First-principles data

Within HSE06 on r2SCAN geometries, an O atom (neighbours Ga at 1.86 Å (which has 3 O), In at 2.18 Å (5 O), In at 2.19 Å (5 O); 3.08 Å from the defect) at an O vacancy (charge +1; the missing O was bonded to 1 In, 1 Ga and 1 Zn; nearest metals Ga at 1.7 Å, Zn at 2.1 Å, In at 2.4 Å, Zn at 3.0 Å and Ga at 3.5 Å) in amorphous InGaZnO4 (remark: a learned potential made the glass; this form is never the stable one in HSE06) is found to have a s-channel spin population in the atom's projector augmented-wave sphere of 0.007 electrons and an atomic p spin population (PAW sphere) of 0.053 electrons.